Calculated properties

Rb3DyBi2Te6 (space group C2/m, monoclinic)
functional: r²SCAN+rVV10
electron density of states mass: 0.80 m_e
effective density of conduction states at 300 K: 1.8e+19 per cm³
distance to the next conduction band: 0.40 eV
hole mass: 1.0 m_e
hole density of states mass: 5.9 m_e
effective density of valence states at 300 K: 3.6e+20 per cm³

Mn2GaCrO6 (space group P1, triclinic)
functional: r²SCAN+U
mean Bader charge (Mn): 1.83 e
mean Bader charge (Ga): 1.99 e
mean Bader charge (Cr): 1.88 e
mean Bader charge (O): -1.26 e

YScRu2 (space group Fm-3m, cubic)
functional: r2SCAN
states at the Fermi level: 0.64 per eV per atom

C5H8N2O (space group P-1)
functional: r²SCAN+rVV10
electron density of states mass: 6.1 m_e
effective density of conduction states at 300 K: 3.8e+20 per cm³
distance to the next conduction band: 0.25 eV
hole mass: 12 m_e
hole density of states mass: 14 m_e
effective density of valence states at 300 K: 1.4e+21 per cm³

TlPdPS4 (space group I4/mcm, tetragonal)
functional: r²SCAN+rVV10
formation energy: -0.43 eV/atom

lanthanum tungsten nitride (space group Pmc21, orthorhombic)
functional: r2SCAN
electron mass (along a): 0.24 m_e
electron mass (along c): 0.47 m_e
electron mass (along b): 0.66 m_e

In2Ga (space group I4/mcm)
functional: r2SCAN
states at the Fermi level per eV per atom of its element (In 5s): 0.12
states at the Fermi level per eV per atom of its element (In 5p): 0.26
states at the Fermi level per eV per atom of its element (Ga 4s): 0.10
states at the Fermi level per eV per atom of its element (Ga 4p): 0.26

Sr2CaGa (space group P4/mmm, tetragonal)
functional: r2SCAN
plasma frequency: 3.29 eV
rms Fermi velocity: 4.48 ×10⁵ m/s
resistivity times mean free path: 23.0 ×10⁻¹⁶ Ω m²
lowest plasma frequency: 3.17 eV
highest plasma frequency: 3.53 eV
resistivity times mean free path along best axis: 20.1 ×10⁻¹⁶ Ω m²

RbKCl2F8 (space group I-4, tetragonal)
functional: HSE06
calculated least direct gap: 5.48 eV
calculated band gap with spin-orbit coupling: 5.35 eV

CeFe2GeN (space group Cmcm, orthorhombic)
functional: r2SCAN
formation energy: -0.70 eV/atom

ordered Ga0.8Al0.2Sb (space group R3m, rhombohedral)
functional: r²SCAN+rVV10 shifted to the HSE06 gap
refractive index at long wavelengths: 3.58
electronic permittivity: 12.8
refractive index at 589 nm: 4.60
birefringence at long wavelengths: 0.019
birefringence at 589 nm: 0.043
onset of direct absorption at 1 per μm: 1.05 eV

AgZrCl5 (space group C2/c, monoclinic)
functional: r²SCAN+rVV10 shifted to the HSE06 gap
onset of direct absorption at 1 per μm: 3.94 eV
calculated onset above band gap: 0.23 eV
onset of direct absorption at 10 per μm: 4.15 eV
direct absorption at 589 nm: 0.00 per μm
efficiency of an ideal solar cell 0.5 μm thick by direct absorption: 0.1 %